Relaxed structures from a DFT study of P on W's site in free-standing monolayer 2H-WS2

They can include metastable forms and reference structures, such as a clean host or a free molecule. Learned potentials proposed many of the starting structures, and made any amorphous part.

A slab (PS72W35, charge +1), relaxed in HSE06:
108
Lattice="18.9535 0 0 -9.4768 16.4142 0 0 0 19" pbc="T T F"
S 0 2.017 7.768
S -1.606 4.649 7.873
S 1.607 4.649 7.874
S 0 7.345 7.935
S 3.181 1.785 7.955
S 6.328 1.807 7.979
S 9.477 1.814 7.981
S 12.625 1.807 7.978
S 15.773 1.785 7.955
S 4.755 4.562 7.952
S 7.902 4.552 7.975
S 11.051 4.553 7.975
S 14.199 4.562 7.952
S -3.175 7.326 7.956
S 3.175 7.325 7.956
S 6.326 7.3 7.977
S 9.477 7.293 7.986
S 12.627 7.3 7.977
S -4.751 10.045 7.995
S 4.751 10.045 7.994
S 7.902 10.031 8.014
S 11.052 10.031 8.014
S -1.586 10.054 7.977
S 1.586 10.054 7.977
S -6.347 12.781 8.037
S -3.171 12.77 8.012
S 0 12.774 7.993
S 3.171 12.769 8.011
S 6.347 12.78 8.037
S -4.728 15.471 8.006
S -1.579 15.495 7.997
S 1.579 15.495 7.996
S 4.727 15.471 8.006
S 9.477 12.756 8.055
S -7.975 15.608 8.219
S 7.975 15.607 8.219
W -1.578 2.815 9.381
W 1.579 2.815 9.382
W 4.741 2.74 9.515
W 7.899 2.73 9.537
W 11.055 2.73 9.537
W 14.213 2.74 9.514
W -3.163 5.487 9.495
W 0 5.494 9.455
W 3.164 5.487 9.495
W 6.318 5.47 9.526
W 9.477 5.464 9.537
W 12.635 5.47 9.526
W -1.582 8.219 9.515
W 1.583 8.219 9.515
W 4.743 8.208 9.536
W 14.211 8.208 9.536
W 0 10.946 9.543
W 9.477 -0.001 9.55
W 7.898 8.194 9.552
W 11.056 8.193 9.552
W -3.161 10.939 9.554
W 3.161 10.939 9.554
W 6.317 10.935 9.575
W 9.477 10.914 9.593
W 12.636 10.935 9.576
W 7.904 13.618 9.649
W 11.049 13.618 9.649
W -4.743 13.67 9.588
W -1.576 13.676 9.56
W 1.576 13.676 9.559
W 4.743 13.67 9.588
W -6.235 16.395 9.601
W -3.154 16.407 9.558
W 3.153 16.407 9.558
W 6.235 16.394 9.6
P 9.477 15.788 9.855
S 0 1.633 10.7
S 3.109 1.877 11.038
S 15.845 1.876 11.037
S -1.554 4.556 11.017
S 1.554 4.557 11.017
S 6.31 1.837 11.096
S 9.477 1.827 11.103
S 12.644 1.837 11.095
S 4.727 4.564 11.07
S 7.893 4.556 11.091
S 11.061 4.556 11.091
S 14.227 4.564 11.07
S -3.15 7.289 11.075
S 0 7.284 11.054
S 3.151 7.289 11.075
S 6.311 7.279 11.098
S 9.477 7.275 11.107
S 12.643 7.279 11.098
S -4.729 10.011 11.116
S -1.574 10.019 11.098
S 1.574 10.019 11.098
S 4.729 10.011 11.116
S 7.887 9.993 11.133
S 11.067 9.993 11.133
S -3.145 12.751 11.124
S 0 12.758 11.115
S 3.145 12.751 11.124
S -1.569 15.503 11.115
S 1.569 15.503 11.115
S -6.296 12.727 11.17
S 6.296 12.727 11.17
S 9.477 12.69 11.208
S -7.812 15.479 11.232
S -4.686 15.487 11.163
S 4.686 15.487 11.162
S 7.811 15.479 11.231

A slab (PS72W35, net moment 1 μB), relaxed in HSE06:
108
Lattice="18.9535 0 0 -9.4768 16.4142 0 0 0 19" pbc="T T F"
S -0.011 1.999 7.785
S 1.604 4.617 7.903
S -1.6 4.65 7.892
S 0 7.339 7.947
S 3.193 1.798 7.978
S 6.331 1.809 7.995
S 9.477 1.816 7.99
S 12.627 1.809 7.981
S 15.776 1.781 7.953
S 4.756 4.559 7.969
S 7.905 4.554 7.985
S 11.055 4.555 7.983
S 14.206 4.564 7.961
S -3.172 7.324 7.968
S 3.171 7.321 7.962
S 6.326 7.299 7.986
S 9.479 7.295 7.994
S 12.631 7.302 7.987
S -4.751 10.048 8.002
S 1.58 10.049 7.982
S 4.745 10.039 7.997
S 7.901 10.032 8.016
S 11.052 10.036 8.018
S -1.588 10.051 7.984
S -6.344 12.792 8.038
S -3.172 12.773 8.016
S -0.005 12.771 7.998
S 3.161 12.763 8.01
S 6.331 12.767 8.032
S -4.728 15.485 8.023
S -1.578 15.495 8.002
S 1.572 15.493 7.997
S 4.712 15.464 7.999
S 9.478 12.762 8.053
S -7.983 15.646 8.227
S 7.932 15.556 8.192
W -1.559 2.8 9.379
W 1.609 2.785 9.435
W 4.746 2.739 9.537
W 7.903 2.734 9.548
W 11.059 2.731 9.543
W 14.22 2.738 9.516
W -3.16 5.486 9.509
W 0.001 5.495 9.472
W 3.163 5.493 9.506
W 6.323 5.471 9.536
W 9.48 5.466 9.545
W 12.639 5.47 9.534
W -4.742 8.212 9.545
W -1.581 8.218 9.526
W 1.582 8.217 9.524
W 4.739 8.207 9.542
W -0.003 10.944 9.548
W 3.227 0.008 9.61
W 7.898 8.197 9.557
W 11.058 8.198 9.558
W -6.319 10.945 9.577
W -3.161 10.942 9.56
W 3.156 10.936 9.556
W 6.311 10.93 9.576
W 9.475 10.921 9.593
W 7.885 13.61 9.639
W 11.05 13.64 9.641
W -4.74 13.676 9.592
W -1.577 13.677 9.565
W 1.573 13.674 9.561
W 4.731 13.663 9.583
W -3.142 16.404 9.569
W 0 16.411 9.556
W 3.147 16.403 9.556
W 6.222 16.388 9.587
P 9.445 15.804 9.823
S 0.031 1.627 10.709
S 15.853 1.863 11.031
S -1.55 4.542 11.026
S 1.566 4.567 11.031
S 6.322 1.833 11.108
S 9.483 1.827 11.108
S 12.65 1.833 11.095
S 3.133 1.884 11.081
S 4.73 4.573 11.081
S 7.898 4.559 11.102
S 11.065 4.555 11.098
S 14.231 4.557 11.077
S -3.15 7.29 11.085
S 0.001 7.286 11.066
S 3.15 7.292 11.085
S 6.312 7.283 11.103
S 9.479 7.28 11.112
S 12.644 7.282 11.104
S -4.733 10.019 11.12
S -1.576 10.021 11.105
S 1.572 10.018 11.103
S 4.725 10.01 11.118
S 7.887 9.999 11.134
S 11.065 10.003 11.133
S 3.14 12.748 11.125
S -3.148 12.755 11.129
S -0.001 12.757 11.119
S -1.564 15.5 11.124
S 1.569 15.5 11.117
S -6.302 12.742 11.167
S 6.284 12.722 11.166
S 9.478 12.707 11.198
S -7.821 15.499 11.215
S -4.687 15.494 11.162
S 4.678 15.482 11.155
S 7.786 15.468 11.214

A slab (PS72W35, charge +2, net moment 1 μB), relaxed in HSE06:
108
Lattice="18.9535 0 0 -9.4768 16.4142 0 0 0 19" pbc="T T F"
S 0 2.031 7.765
S 1.612 4.664 7.85
S 3.177 1.782 7.94
S 15.775 1.785 7.941
S 4.759 4.563 7.939
S 14.194 4.563 7.938
S -1.611 4.661 7.85
S -3.176 7.327 7.944
S 0 7.345 7.926
S 3.177 7.327 7.946
S 6.33 1.808 7.965
S 9.477 1.813 7.967
S 12.623 1.808 7.965
S 7.902 4.553 7.964
S 11.05 4.553 7.963
S 6.328 7.301 7.967
S 9.476 7.292 7.975
S 12.625 7.301 7.965
S -4.751 10.043 7.983
S 4.752 10.043 7.984
S 7.902 10.029 8.004
S 11.051 10.029 8.003
S -1.586 10.054 7.965
S 1.588 10.054 7.966
S -6.351 12.778 8.029
S -3.17 12.768 8
S 0.001 12.772 7.981
S 3.172 12.768 8
S 6.352 12.78 8.03
S 9.477 12.754 8.046
S -4.724 15.467 7.994
S -1.58 15.495 7.985
S 1.58 15.495 7.985
S 4.726 15.468 7.995
S -7.963 15.605 8.206
S 7.971 15.612 8.208
W -1.581 2.838 9.366
W 1.576 2.84 9.362
W 0 5.488 9.443
W 9.477 0 9.539
W 4.739 2.739 9.501
W 7.901 2.729 9.526
W 11.052 2.729 9.526
W 14.213 2.739 9.501
W -3.165 5.484 9.481
W 3.165 5.483 9.483
W 6.318 5.472 9.516
W 9.477 5.464 9.527
W 12.634 5.472 9.515
W -1.584 8.219 9.505
W 1.584 8.22 9.506
W 4.746 8.207 9.528
W 7.899 8.192 9.543
W 11.055 8.192 9.542
W 14.209 8.207 9.526
W -3.162 10.937 9.543
W 0 10.944 9.533
W 3.163 10.938 9.545
W -1.575 13.675 9.548
W 1.576 13.675 9.548
W -3.157 16.41 9.546
W 3.156 16.41 9.546
W 6.318 10.933 9.566
W 9.477 10.911 9.585
W 12.637 10.932 9.565
W 7.912 13.619 9.643
W 11.044 13.616 9.643
W -4.744 13.668 9.577
W 4.745 13.67 9.578
W -6.232 16.387 9.586
W 6.236 16.391 9.587
P 9.48 15.769 9.875
S -0.001 1.641 10.678
S 3.104 1.872 11.019
S 15.846 1.875 11.022
S -1.554 4.56 11.011
S 1.551 4.558 11.012
S 0 7.281 11.043
S 6.309 1.839 11.085
S 9.477 1.826 11.093
S 12.643 1.839 11.084
S 4.728 4.561 11.06
S 7.893 4.555 11.082
S 11.061 4.555 11.081
S 14.225 4.562 11.058
S -3.151 7.287 11.064
S 3.151 7.286 11.065
S 6.312 7.278 11.092
S 9.477 7.273 11.1
S 12.642 7.278 11.09
S -4.729 10.008 11.107
S -1.575 10.018 11.089
S 1.575 10.018 11.09
S 4.73 10.01 11.109
S 7.886 9.991 11.125
S 11.068 9.99 11.124
S -3.144 12.75 11.114
S 0 12.757 11.106
S 3.145 12.751 11.114
S -1.571 15.504 11.103
S 1.571 15.504 11.103
S 4.686 15.486 11.15
S -6.297 12.722 11.161
S 6.299 12.725 11.161
S 9.477 12.683 11.205
S -7.798 15.474 11.235
S -4.684 15.484 11.15
S 7.802 15.477 11.235

A slab (PS72W35, charge -1), relaxed in r2SCAN+rVV10:
108
Lattice="19.0199 0 0 -9.5099 16.4717 0 0 0 19" pbc="T T F"
S 7.778 15.471 7.794
S 6.294 12.762 7.914
S 4.689 15.541 7.913
S 6.333 1.83 8.019
S 9.503 1.832 7.991
S 12.674 1.839 7.974
S 15.863 1.863 7.974
S -1.576 4.612 8.012
S 1.58 4.565 8.029
S 4.752 4.569 8.019
S 7.924 4.574 7.999
S 11.097 4.58 7.99
S 14.272 4.59 7.994
S -3.166 7.332 8
S 0.001 7.32 8.011
S 3.164 7.31 8.001
S 6.338 7.313 7.991
S 9.516 7.32 7.989
S 12.685 7.323 7.996
S 4.738 10.044 7.969
S -4.743 10.063 7.999
S -1.587 10.065 7.998
S 1.572 10.055 7.985
S 7.93 10.056 7.974
S 11.112 10.064 7.994
S -6.304 12.801 8.012
S -3.17 12.812 8.011
S -0.016 12.805 7.985
S 3.134 12.791 7.953
S 9.545 12.806 7.974
S -4.766 15.557 8.029
S -1.597 15.556 8.001
S 1.558 15.553 7.97
S 3.166 1.828 8.054
S -0.055 1.767 8.188
S -8.007 15.541 8.188
W 7.89 13.701 9.43
W 6.301 16.452 9.431
W 11.095 2.746 9.545
W 14.267 2.743 9.539
W 7.926 8.235 9.545
W 3.161 10.974 9.534
W 6.321 10.97 9.52
W 9.509 10.983 9.539
W 1.575 13.721 9.534
W 4.732 13.713 9.485
W 3.151 16.46 9.52
W 3.224 0.001 9.635
W 7.93 2.747 9.564
W -1.628 2.821 9.6
W 1.613 2.79 9.635
W 4.767 2.752 9.596
W -3.168 5.516 9.568
W 0.004 5.506 9.59
W 3.17 5.498 9.58
W 6.344 5.494 9.564
W 9.514 5.492 9.554
W 12.682 5.492 9.555
W -4.75 8.238 9.563
W -1.585 8.244 9.568
W 1.586 8.241 9.563
W 4.752 8.235 9.551
W 11.098 8.236 9.555
W -6.317 10.97 9.568
W -3.163 10.977 9.568
W -0.001 10.981 9.554
W -7.882 13.651 9.6
W -4.739 13.722 9.59
W -1.579 13.724 9.563
W -3.163 16.468 9.58
W -0.002 16.469 9.551
P 0.54 0.311 9.783
S 8.076 15.644 10.74
S 6.331 12.827 11.045
S 4.764 15.541 11.046
S 6.364 1.834 11.142
S 9.522 1.828 11.115
S 12.681 1.816 11.093
S 15.83 1.771 11.079
S 4.77 4.594 11.142
S 7.935 4.581 11.123
S 11.098 4.572 11.113
S 14.263 4.569 11.114
S -3.174 7.336 11.132
S 0.004 7.345 11.137
S 3.177 7.337 11.128
S 6.345 7.332 11.115
S 9.509 7.325 11.113
S 12.678 7.319 11.12
S -4.744 10.055 11.132
S -1.576 10.071 11.129
S 1.591 10.076 11.115
S 4.751 10.075 11.1
S 7.913 10.074 11.093
S 11.089 10.067 11.114
S -3.147 12.802 11.137
S 0.012 12.811 11.116
S 3.174 12.813 11.082
S 9.449 12.822 11.079
S 1.591 15.549 11.1
S -1.567 15.554 11.128
S -0.039 1.933 11.206
S 3.205 1.85 11.194
S -1.602 4.635 11.163
S 1.597 4.62 11.173
S -6.298 12.767 11.163
S -7.855 15.472 11.206
S -4.71 15.545 11.173

A slab (PS72W35, charge -1), relaxed in r2SCAN+rVV10:
108
Lattice="19.0199 0 0 -9.5099 16.4717 0 0 0 19" pbc="T T F"
S 7.779 15.471 7.793
S 6.294 12.762 7.914
S 4.69 15.54 7.914
S 6.334 1.83 8.019
S 9.504 1.832 7.992
S 12.675 1.838 7.974
S 15.864 1.863 7.974
S -1.574 4.611 8.012
S 1.581 4.565 8.03
S 4.753 4.569 8.019
S 7.924 4.574 8
S 11.098 4.58 7.99
S 14.273 4.59 7.994
S -3.165 7.332 7.999
S 0.002 7.32 8.012
S 3.165 7.31 8.002
S 6.339 7.313 7.992
S 9.516 7.319 7.99
S 12.686 7.323 7.996
S 4.739 10.044 7.97
S -4.742 10.063 8
S -1.586 10.064 7.999
S 1.573 10.055 7.986
S 7.93 10.056 7.975
S 11.112 10.064 7.995
S -6.303 12.801 8.013
S -3.169 12.812 8.012
S -0.015 12.805 7.986
S 3.135 12.79 7.953
S 9.546 12.805 7.974
S -4.765 15.557 8.03
S -1.596 15.556 8.002
S 1.559 15.552 7.97
S 3.167 1.827 8.055
S -0.054 1.766 8.189
S -8.007 15.541 8.189
W 7.891 13.701 9.43
W 6.302 16.453 9.43
W 11.096 2.746 9.546
W 14.267 2.743 9.539
W 7.927 8.235 9.546
W 3.162 10.974 9.534
W 6.322 10.97 9.521
W 9.51 10.983 9.539
W 1.576 13.721 9.534
W 4.733 13.713 9.485
W 3.152 16.46 9.52
W 3.224 0 9.636
W 7.931 2.747 9.565
W -1.627 2.82 9.6
W 1.613 2.79 9.636
W 4.768 2.752 9.597
W -3.167 5.516 9.568
W 0.005 5.506 9.59
W 3.171 5.498 9.581
W 6.345 5.494 9.565
W 9.514 5.492 9.555
W 12.683 5.492 9.555
W -4.749 8.238 9.562
W -1.584 8.243 9.568
W 1.587 8.241 9.564
W 4.753 8.234 9.552
W 11.098 8.236 9.555
W -6.316 10.969 9.568
W -3.162 10.976 9.568
W 0 10.98 9.555
W -7.881 13.651 9.6
W -4.738 13.722 9.591
W -1.578 13.724 9.564
W -3.162 16.468 9.581
W -0.001 16.469 9.552
P 0.542 0.312 9.785
S 8.079 15.645 10.737
S 6.333 12.827 11.046
S 4.766 15.541 11.046
S 6.364 1.833 11.143
S 9.523 1.828 11.116
S 12.682 1.816 11.094
S 15.83 1.771 11.078
S 4.77 4.594 11.143
S 7.936 4.581 11.123
S 11.099 4.572 11.114
S 14.264 4.569 11.114
S -3.173 7.336 11.132
S 0.005 7.344 11.137
S 3.178 7.337 11.129
S 6.346 7.332 11.116
S 9.51 7.325 11.114
S 12.679 7.319 11.12
S -4.743 10.054 11.132
S -1.575 10.071 11.129
S 1.591 10.076 11.116
S 4.752 10.075 11.101
S 7.914 10.074 11.094
S 11.09 10.067 11.114
S -3.146 12.802 11.137
S 0.013 12.81 11.116
S 3.175 12.813 11.083
S 9.45 12.822 11.079
S 1.592 15.548 11.101
S -1.566 15.553 11.129
S 3.206 1.85 11.195
S -0.038 1.933 11.207
S -1.602 4.634 11.163
S 1.598 4.62 11.173
S -6.296 12.766 11.164
S -7.855 15.471 11.207
S -4.709 15.544 11.174

A slab (PS72W35, charge -2, net moment 1 μB), relaxed in r2SCAN+rVV10:
108
Lattice="19.0199 0 0 -9.5099 16.4717 0 0 0 19" pbc="T T F"
S 3.173 1.832 7.936
S 6.345 1.831 7.939
S 9.513 1.83 7.938
S 12.682 1.827 7.939
S -0.023 1.899 7.946
S -1.586 4.622 7.924
S 1.59 4.602 7.933
S 4.758 4.579 7.939
S 7.929 4.577 7.938
S 11.1 4.576 7.938
S 14.271 4.577 7.94
S -3.168 7.333 7.934
S 0.002 7.337 7.934
S 3.17 7.328 7.935
S 6.342 7.322 7.938
S 9.514 7.323 7.938
S 12.683 7.322 7.938
S -4.743 10.061 7.934
S -1.581 10.068 7.934
S 1.58 10.066 7.933
S 4.743 10.059 7.933
S 7.923 10.068 7.939
S 11.1 10.069 7.94
S -6.301 12.788 7.924
S -3.155 12.804 7.934
S -0.002 12.806 7.933
S 3.151 12.799 7.933
S 6.307 12.789 7.932
S -7.878 15.503 7.948
S -4.729 15.547 7.933
S 1.573 15.549 7.933
S 4.719 15.538 7.932
S -1.578 15.552 7.935
S 15.858 1.813 7.953
S 9.499 12.823 7.951
S 7.869 15.524 7.963
P 0.495 0.284 9.506
W 4.761 2.748 9.5
W 7.929 2.746 9.499
W 11.098 2.745 9.499
W 14.272 2.74 9.499
W -1.613 2.82 9.5
W 1.596 2.791 9.5
W -3.164 5.515 9.5
W 0.003 5.515 9.5
W 3.174 5.505 9.5
W 6.344 5.492 9.499
W 9.514 5.492 9.499
W 12.685 5.492 9.499
W -4.749 8.239 9.499
W -1.584 8.245 9.5
W 1.585 8.244 9.499
W 4.752 8.236 9.499
W 7.927 8.237 9.499
W 11.099 8.238 9.499
W -6.317 10.974 9.5
W -3.161 10.977 9.499
W -0.001 10.98 9.499
W 3.158 10.974 9.499
W 6.318 10.968 9.499
W 9.51 10.987 9.499
W -7.876 13.664 9.5
W -4.732 13.716 9.5
W -1.578 13.722 9.499
W 1.573 13.719 9.499
W 4.726 13.709 9.498
W 7.881 13.708 9.498
W 6.303 16.438 9.498
W -6.294 16.457 9.5
W -3.155 16.467 9.499
W -0.001 16.468 9.499
W 3.148 16.458 9.499
S 15.857 1.812 11.046
S 9.498 12.823 11.047
S 7.871 15.525 11.032
S 3.174 1.832 11.064
S 6.346 1.831 11.06
S 9.513 1.83 11.06
S 12.682 1.827 11.058
S -0.022 1.9 11.056
S -1.586 4.623 11.076
S 1.591 4.602 11.066
S 4.759 4.579 11.06
S 7.929 4.577 11.061
S 11.1 4.576 11.06
S 14.271 4.576 11.059
S -3.169 7.334 11.065
S 0.002 7.337 11.065
S 3.17 7.328 11.064
S 6.342 7.323 11.06
S 9.513 7.323 11.06
S 12.683 7.322 11.061
S -4.743 10.061 11.065
S -1.581 10.068 11.065
S 1.58 10.067 11.065
S 4.743 10.059 11.064
S 7.923 10.068 11.058
S 11.1 10.069 11.058
S -6.301 12.787 11.076
S -3.155 12.804 11.065
S -0.002 12.806 11.065
S 3.151 12.8 11.065
S 6.307 12.79 11.064
S -7.877 15.503 11.055
S -4.728 15.547 11.067
S 1.574 15.549 11.064
S 4.719 15.538 11.065
S -1.578 15.552 11.064

A slab (PS72W35, charge -2, net moment 1 μB), relaxed in HSE06:
108
Lattice="18.9535 0 0 -9.4768 16.4142 0 0 0 19" pbc="T T F"
S 3.164 1.826 7.939
S 6.323 1.825 7.943
S 9.479 1.824 7.943
S 12.636 1.821 7.945
S -1.581 4.604 7.929
S 1.584 4.583 7.938
S 4.742 4.563 7.943
S 7.901 4.562 7.942
S 11.06 4.561 7.943
S 14.22 4.561 7.945
S -3.158 7.307 7.939
S 0.001 7.309 7.939
S 3.158 7.301 7.94
S 6.319 7.297 7.943
S 9.48 7.298 7.943
S 12.638 7.297 7.943
S -4.727 10.026 7.939
S -1.576 10.033 7.939
S 1.574 10.031 7.938
S 4.726 10.024 7.938
S 7.894 10.033 7.945
S 11.061 10.034 7.945
S -6.281 12.744 7.929
S 6.286 12.746 7.938
S -3.146 12.761 7.939
S -0.003 12.762 7.938
S 3.141 12.756 7.938
S -4.714 15.494 7.938
S -1.574 15.498 7.94
S 1.568 15.495 7.939
S 4.703 15.485 7.938
S 15.799 1.807 7.957
S -0.022 1.883 7.956
S 9.466 12.778 7.956
S -7.855 15.455 7.956
S 7.847 15.474 7.973
P 0.47 0.27 9.503
W 4.745 2.739 9.499
W 7.901 2.737 9.499
W 11.057 2.736 9.499
W 14.219 2.732 9.5
W -1.609 2.806 9.5
W 1.594 2.777 9.5
W -3.155 5.495 9.5
W 0.003 5.494 9.5
W 3.162 5.485 9.499
W 6.321 5.473 9.499
W 9.48 5.474 9.499
W 12.639 5.473 9.5
W -4.733 8.21 9.5
W -1.579 8.216 9.5
W 1.579 8.214 9.5
W 4.734 8.207 9.499
W 7.898 8.208 9.499
W 11.06 8.209 9.499
W -6.296 10.935 9.5
W -3.151 10.939 9.5
W -0.001 10.942 9.499
W 3.147 10.936 9.499
W 6.296 10.93 9.499
W 9.476 10.948 9.499
W -7.851 13.619 9.5
W -4.717 13.67 9.5
W -1.573 13.674 9.5
W 1.568 13.672 9.499
W 4.71 13.663 9.499
W 7.855 13.66 9.498
W -6.273 16.405 9.5
W -3.145 16.41 9.5
W -0.002 16.411 9.499
W 3.137 16.401 9.499
W 6.28 16.385 9.499
S 15.798 1.807 11.043
S -0.022 1.884 11.045
S 9.464 12.778 11.043
S -7.855 15.456 11.045
S 7.849 15.475 11.022
S 3.165 1.827 11.06
S 6.323 1.825 11.056
S 9.479 1.824 11.056
S 12.635 1.82 11.054
S -1.581 4.604 11.071
S 1.585 4.583 11.061
S 4.742 4.563 11.055
S 7.901 4.562 11.056
S 11.06 4.56 11.056
S 14.22 4.561 11.054
S -3.158 7.308 11.061
S 0.002 7.31 11.06
S 3.158 7.302 11.059
S 6.319 7.297 11.056
S 9.479 7.298 11.055
S 12.638 7.297 11.056
S -4.727 10.026 11.06
S -1.576 10.033 11.06
S 1.574 10.031 11.06
S 4.727 10.024 11.06
S 7.894 10.033 11.054
S 11.06 10.034 11.054
S -6.281 12.744 11.071
S 6.286 12.746 11.06
S -3.146 12.761 11.06
S -0.002 12.762 11.06
S 3.141 12.756 11.06
S -4.714 15.495 11.062
S -1.574 15.498 11.059
S 1.568 15.495 11.06
S 4.704 15.485 11.06

A slab (PS72W35, charge -1), relaxed in HSE06:
108
Lattice="18.9535 0 0 -9.4768 16.4142 0 0 0 19" pbc="T T F"
S 7.756 15.421 7.793
S 6.278 12.72 7.919
S 4.678 15.49 7.919
S 6.31 1.823 8.03
S 9.468 1.826 8.001
S 12.628 1.833 7.983
S 15.803 1.865 7.981
S 1.573 4.543 8.042
S -1.57 4.588 8.026
S 4.734 4.553 8.029
S 7.895 4.558 8.01
S 11.058 4.565 8
S 14.222 4.576 8.006
S -3.155 7.305 8.012
S 0 7.29 8.025
S 3.151 7.282 8.012
S 6.315 7.287 8.001
S 9.482 7.294 8
S 12.641 7.298 8.008
S -4.728 10.029 8.012
S -1.583 10.029 8.011
S 1.566 10.019 7.995
S 4.722 10.009 7.978
S 7.902 10.019 7.983
S 11.074 10.028 8.006
S 3.126 12.747 7.961
S -6.288 12.76 8.026
S -3.163 12.769 8.025
S -0.017 12.76 7.995
S 9.517 12.754 7.981
S -4.756 15.505 8.042
S -1.594 15.502 8.012
S 1.553 15.499 7.978
S 3.157 1.823 8.064
S -0.057 1.729 8.217
S -8.008 15.5 8.217
W 7.874 13.65 9.429
W 6.282 16.408 9.429
W 14.213 2.735 9.545
W 3.151 10.937 9.537
W 6.3 10.934 9.522
W 9.475 10.941 9.545
W 1.571 13.674 9.537
W 4.721 13.668 9.486
W 3.142 16.403 9.523
W 3.208 0.009 9.643
W 4.752 2.743 9.603
W 7.902 2.737 9.57
W 11.055 2.736 9.55
W 1.612 2.774 9.643
W 17.325 2.802 9.609
W -3.156 5.495 9.576
W 0.004 5.481 9.598
W 3.158 5.476 9.587
W 6.321 5.475 9.57
W 9.479 5.473 9.56
W 12.636 5.473 9.562
W -4.734 8.209 9.57
W -1.58 8.214 9.576
W 1.58 8.211 9.57
W 4.735 8.206 9.556
W 7.897 8.205 9.55
W 11.058 8.207 9.562
W -6.296 10.933 9.576
W -3.153 10.939 9.576
W -0.001 10.942 9.56
W 11.09 13.603 9.609
W -4.728 13.677 9.598
W -1.575 13.677 9.57
W -3.155 16.411 9.587
W -0.003 16.412 9.556
P 0.514 0.297 9.799
S 8.09 15.613 10.702
S 6.316 12.788 11.04
S 4.756 15.49 11.04
S 6.342 1.827 11.144
S 9.488 1.821 11.116
S 12.634 1.808 11.093
S 15.766 1.763 11.082
S 4.753 4.579 11.144
S 7.906 4.565 11.124
S 11.058 4.555 11.115
S 14.212 4.553 11.117
S -3.162 7.309 11.135
S 0.004 7.316 11.139
S 3.166 7.311 11.129
S 6.321 7.307 11.116
S 9.474 7.299 11.115
S 12.633 7.294 11.122
S -4.728 10.021 11.135
S -1.57 10.036 11.131
S 1.587 10.042 11.116
S 4.736 10.042 11.099
S 7.883 10.037 11.093
S 11.049 10.031 11.117
S -3.138 12.76 11.139
S 0.013 12.767 11.116
S 3.168 12.772 11.079
S 9.41 12.772 11.082
S -1.562 15.5 11.129
S 1.588 15.495 11.099
S 3.197 1.846 11.198
S -0.037 1.911 11.207
S -1.597 4.612 11.168
S 1.592 4.599 11.177
S -6.281 12.725 11.168
S -7.84 15.427 11.207
S -4.698 15.493 11.177

A slab (PS72W35, charge -1), relaxed in HSE06:
108
Lattice="18.9535 0 0 -9.4768 16.4142 0 0 0 19" pbc="T T F"
S 7.755 15.42 7.793
S 6.278 12.72 7.921
S 4.678 15.491 7.921
S 6.311 1.824 8.03
S 9.469 1.826 8.002
S 12.628 1.834 7.985
S 15.803 1.865 7.982
S 1.574 4.544 8.042
S -1.569 4.589 8.026
S 4.735 4.554 8.03
S 7.896 4.559 8.01
S 11.058 4.565 8.001
S 14.222 4.577 8.007
S -3.155 7.306 8.013
S 0.001 7.291 8.025
S 3.152 7.283 8.013
S 6.316 7.287 8.002
S 9.483 7.294 8.001
S 12.641 7.299 8.008
S -4.727 10.029 8.013
S -1.582 10.03 8.011
S 1.566 10.02 7.997
S 4.723 10.01 7.98
S 7.902 10.019 7.985
S 11.074 10.028 8.007
S 3.126 12.748 7.963
S -6.287 12.761 8.026
S -3.162 12.769 8.025
S -0.016 12.761 7.997
S 9.517 12.754 7.981
S -4.755 15.506 8.042
S -1.593 15.503 8.013
S 1.553 15.499 7.98
S 3.157 1.823 8.064
S -0.057 1.73 8.217
S -8.007 15.5 8.217
W 7.874 13.65 9.431
W 6.282 16.408 9.431
W 14.214 2.736 9.546
W 3.151 10.938 9.539
W 6.301 10.934 9.525
W 9.476 10.942 9.546
W 1.571 13.675 9.539
W 4.721 13.669 9.488
W 3.143 16.404 9.525
W 3.209 0.009 9.643
W 4.752 2.744 9.603
W 7.902 2.737 9.571
W 11.055 2.737 9.552
W 1.612 2.775 9.643
W 17.326 2.803 9.61
W -3.156 5.495 9.577
W 0.005 5.482 9.599
W 3.158 5.477 9.588
W 6.322 5.475 9.571
W 9.48 5.473 9.562
W 12.637 5.474 9.563
W -4.734 8.21 9.571
W -1.579 8.214 9.576
W 1.581 8.212 9.57
W 4.736 8.206 9.557
W 7.898 8.206 9.552
W 11.059 8.207 9.563
W -6.296 10.933 9.577
W -3.153 10.939 9.576
W 0 10.943 9.561
W 11.09 13.603 9.609
W -4.727 13.678 9.598
W -1.575 13.678 9.57
W -3.155 16.411 9.588
W -0.002 16.413 9.557
P 0.515 0.297 9.8
S 8.089 15.613 10.704
S 6.317 12.789 11.042
S 4.757 15.491 11.042
S 6.342 1.827 11.144
S 9.489 1.822 11.117
S 12.635 1.809 11.095
S 15.767 1.764 11.084
S 4.753 4.579 11.144
S 7.907 4.565 11.125
S 11.059 4.556 11.116
S 14.212 4.554 11.118
S -3.162 7.31 11.136
S 0.005 7.317 11.139
S 3.166 7.311 11.13
S 6.322 7.307 11.117
S 9.475 7.299 11.116
S 12.634 7.294 11.123
S -4.727 10.021 11.136
S -1.57 10.037 11.131
S 1.587 10.042 11.117
S 4.736 10.042 11.101
S 7.884 10.038 11.095
S 11.05 10.031 11.117
S -3.138 12.76 11.139
S 0.013 12.767 11.117
S 3.169 12.772 11.081
S 9.411 12.773 11.084
S -1.562 15.5 11.13
S 1.588 15.495 11.101
S 3.197 1.846 11.198
S -0.037 1.912 11.207
S -1.597 4.613 11.168
S 1.592 4.599 11.177
S -6.28 12.725 11.168
S -7.839 15.426 11.207
S -4.698 15.494 11.177
